With PBE0-D3(BJ), we obtain for the gas-phase reaction CH3CH(CH3)CH2CH(CH3)CH3 → CH3CH(CH2)CH3 + CH3CHCH3 a molar reaction enthalpy at 298 K of 343.3 kJ/mol and a Δ_rS(298 K, 1 bar) of 216 J/(mol K).

With PBEsol ΔSCF on r2SCAN+rVV10 geometries, we obtain for a C atom (in CH3; bonded to 3 H, and to 2 Zn of the surface) of the adsorbed product of the step AlMe2* → AlMe* + Me* (earlier: AlMe3 monomer dissociates at its bond to Me) on bare a-InGaZnO₄ (surface coverage 0.86 nm⁻²) (remark: its lab check passed, but had no case like this; one small patch, and a learned potential made the glass; the product may have lower forms) a C 1s core-electron binding energy (CEBE) from the adsorbate-free substrate's vacuum level on a scale anchored to one measured line of 290.08 eV.

Calculations on NiAl (CsCl prototype), Σ3 (111)[11̄0] symmetric tilt grain boundary, Cu on Al site (area per solute atom of 0.57 nm²) with r²SCAN (remark: not checked against measurements) yield a segregation energy at the most stable site, relative to a substitutional site in bulk NiAl (negative = favorable segregation) of -0.01 eV.

With DD-PBE0 + transition-state theory with r2SCAN prefactors, we obtain for H at an interstitial site in amorphous Ga-Zn oxide (Ga:Zn = 1:2 at. ratio) (averaged over sites) (remark: a learned potential made the glass; not checked against measurements; in r2SCAN it would probably ionise first at some sites) a lg(k/s⁻¹) for the lowest-barrier H jump from metal to metal at 100 °C in charge state -1 of 2.1, a lg(k/s⁻¹) for the lowest-barrier H jump from metal to metal at 250 °C in charge state -1 of 5.3 and a lg(k/s⁻¹) for the lowest-barrier H jump from metal to metal at 400 °C in charge state -1 of 7.1.

Calculations on the vapor-phase conversion of Rh(CH₂CHCH₂)(CO)₂ and AlCl₃ into RhCl(CO)₂ and Al(CH₂CHCH₂)Cl₂ by exchange of ligands with transition-state theory with Eckart tunneling on ωB97M-V//ωB97X-D3(BJ) (remark: not checked against measurements; in ωB97M-V at 300 °C it's limited by the products' separation, so only an upper bound; overstated, as the saddle lies below the reactants) yield a log10 of the reaction efficiency k/k_coll at 100 °C in the high-pressure limit of -21.0, a log10 of the reaction efficiency k/k_coll at 200 °C in the high-pressure limit of -16.2, a log10 of the reaction efficiency k/k_coll at 300 °C in the high-pressure limit of -13.1 and a log10 of the reaction efficiency k/k_coll at 400 °C in the high-pressure limit of -10.9.

Calculations on Ta2OsB2 [P4/mnc] (r2SCAN structure) with LAK + Boltzmann transport with a constant mean free path (remark: not checked against measurements) yield a relative resistivity change in a transverse magnetic field (orbital effect, averaged over three axes, B times mean free path of 100 T nm) of 4.2 %, a relative resistivity change in a transverse magnetic field (orbital effect, averaged over three axes, B times mean free path of 1000 T nm) of 86 %, a three-axis-averaged longitudinal orbital magnetoresistance at Bλ = 100 T·nm of 2.3 % and a three-axis-averaged longitudinal orbital magnetoresistance at Bλ = 1000 T·nm of 35 %.

With harmonic transition-state theory on RPBE//rev-vdW-DF2, we obtain for conversion of the ring species cyclo[CH(CH₂CH₃)CH₂CH₂CH₂CH₂CH₂]* to cyclo[C(CH₂CH₃)CH₂CH₂CH₂CH₂CH₂]* with release of H* onto Mo(321) (remark: the reactant is unbound in this method, so this means little) a log10(k_f/s⁻¹) at 200 °C of 4.0, a log10(k_f/s⁻¹) at 300 °C of 5.5 and a log10(k_f/s⁻¹) at 400 °C of 6.6.

Calculations on Heusler Pd2ScAl [Fm-3m] (r2SCAN structure) with HSE06 (remark: the lattice has imaginary phonons at 295 K in one or more functionals) yield a Sharvin conductance per unit area through the (001) plane of 0.699 ×10¹⁵ S/m², a Sharvin conductance per unit area through the (110) plane of 0.793 ×10¹⁵ S/m² and a Sharvin conductance per unit area through the (111) plane of 0.858 ×10¹⁵ S/m².

With harmonic transition-state theory on optB88-vdW//rev-vdW-DF2, we obtain for the reaction Ni(tmeda)Cl* → Ni(tmeda)* + Cl* on Ni/Si-terminated NiSi(111) (tmeda: tetramethylethylenediamine) (remark: the same calculation in rev-vdW-DF2 missed its lab check on barriers; no saddle, as the path falls straight to the products) a log10(k_f/s⁻¹) at 200 °C of 12.8, a log10(k_f/s⁻¹) at 300 °C of 12.8, a log10(k_f/s⁻¹) at 400 °C of 12.8 and a log10 of the reverse reaction rate per site in s⁻¹ at unit coverages and 300 °C of 5.4.

Calculations on the gas-phase dissociation dmbd⁺ → CH3C(CH2)C(CH2)2 + H⁺ (parent molecule: 2,3-dimethyl-1,3-butadiene) with ωB97M-V//ωB97X-D3(BJ) (remark: not checked against measurements) yield a 0 K dissociation energy of 8.90 eV.

With HSE06 on r2SCAN geometries, we obtain for a Zn atom (bonded to 5 O; 3.87 Å from the defect) at interstitial H (charge -1; as a hydroxyl; nearest metals Zn at 2.3 Å, Zn at 2.3 Å, Ga at 2.5 Å, Ga at 2.8 Å and In at 3.0 Å) in amorphous In-Ga-Zn oxide (In:Ga:Zn = 1:1:2) (remark: such values missed their lab check; a learned potential made the glass; metals trap two of the electrons, and in HSE06 such forms are almost never as stable as charge +1; the sign means little, as η is near 1) a ⁶⁷Zn NQCC (C_Q) of 17.3 MHz.

Calculations on the reaction [C2H3O2]* + MoCl5 → Cl* + [C2H3O2]MoCl4 at a full inhibitor layer of acetic acid (bound by AcOH + OH* → C2H3O2* + H2O; 0.7 per nm²) on methylated a-SiO₂ (SiOCH model) with 2.8 Si-CH₃ and 1.4 OH per nm² (1.45 nm² supercell, gas pressure 10 Pa) with transition-state theory on r2SCAN+rVV10 (remark: not checked against measurements; from a constrained structure, not a true saddle; one patch of a glass that a learned potential made; the slab may have a lower form; with estimated vibrations) yield an activation energy of the reaction from the adsorbed state, from the local Arrhenius slope at 400 °C of 1.09 eV, a log10 of the prefactor of the reaction from the adsorbed state in s⁻¹ at 400 °C of 11.8, a lg(k/s⁻¹) for the reaction starting from the adsorbed state, 400 °C of 3.6, a log10 of the back-reaction rate constant in s⁻¹ at 400 °C of 6.8 and a log10 γ (γ = reaction probability per collision) at 400 °C of -10.3.

Calculations on the ligand transfer O* + COF2 → O-COF* + F*, which hands F to a top Hf atom (originally bonded to 6 O) on HfO₂(1̄11) (monoclinic phase, bare surface) (in-plane supercell area: 1.31 nm2) with ωB97M-V//r2SCAN+rVV10 (remark: not checked against measurements) yield a reactant adsorption energy before reaction (negative means binding) of -0.84 eV and a reaction energy with the separated reactants as the zero of energy of -3.14 eV.

With scalar-relativistic ωB97M-V, we obtain for the H + W system (two neutral atoms in free space) (head-on approach along the lowest potential curve found, at the stated c.m. energy) (remark: not checked against measurements; lacks spin-orbit coupling, which matters here) a minimum internuclear distance at a collision energy of 1 eV of 1.197 Å, a minimum internuclear distance at a collision energy of 3 eV of 1.121 Å, a minimum internuclear distance at a collision energy of 10 eV of 0.960 Å, a minimum internuclear distance at a collision energy of 30 eV of 0.763 Å and a minimum internuclear distance at a collision energy of 100 eV of 0.544 Å.

Calculations on an unsupported 0.95-nm-thick nanosheet with (112̄0) faces, made of Ru (ruthenium metal) [P6₃/mmc, no. 194] (d = 7 ML, current parallel to [0001], T = 300 K) with RPBE on rescaled r2SCAN geometries (remark: not checked against measurements; functionals differ widely on its moments) yield a ballistic conductance divided by width (G_b/W) of 13.8 G₀/nm, a Sharvin conductance per unit cross section G_Sh/A of 1.12 ×10¹⁵ S/m², a ballistic conductance per area normalized to the bulk value of 0.677, a conductivity ratio σ/σ_bulk assuming equal, constant relaxation times of 0.359 and a majority-spin ballistic conductance fraction G_maj/(G_maj + G_min) of 52 %.

With r²SCAN, we obtain for antipolar Pbca-Hf₀.₅Zr₀.₅O₂ with 3.12% of the host cations replaced by magnesium and 1.56% of the oxygen sites left vacant to compensate (in-plane cell vectors of the polar phase's (001) plane scaled by -3% biaxial strain, own orientation of lowest energy, one special quasi-random Zr₁₆Hf₁₅MgO₆₃ cell) (remark: not checked against measurements) a ΔE vs. polar Pca21 film of -80.8 meV per formula unit.